LaFeSi3 (I4mm, #107), (100)-oriented surface, 4.1 Å film | PET-OMat-S (machine-learned potential) | γ_surf: 1.2 J/m2
Cu2SiSe3 (Cmc21, #36), (100)-oriented surface, 11.5 Å film | LDA (remark: doubtful: it includes the strain energy of another functional's geometry) | γ_surf: 0.4 J/m2
Hf2Zr2NbN5 (I4mm, #107), (110)-oriented surface, 6.7 Å film | r2SCAN+SOC (remark: doubtful: it includes the strain energy of another functional's geometry) | γ_surf: 1.6 J/m2
InAl2NAs2 (Cm, #8), (010)-oriented surface, 7.5 Å film | MS-PBEl (remark: doubtful: it includes the strain energy of another functional's geometry) | γ_surf: 0.4 J/m2